Ag3 Cu1 Si2 Te6 (P1, no. 1) | HSE06 | calculated band gap: 0.9 eV